Calculated properties

Compound & Symmetry & Functional & Unit-cell edge length a [Å] & Unit-cell edge length b [Å] & Unit-cell parameter c [Å] \\
\hline
Fe$_{4}$PdNi$_{7}$ & P$\bar{1}$, no. 2 & r2SCAN & 4.409 & 5.037 & 6.628 \\